{"compound": "MnRh5Ga6", "space_group": "Immm, #71", "system": "fixed MnCo5Ga6 cell", "method": "HSE06", "density of states within about 0.4 eV of the Fermi level [states/eV per atom]": 0.159}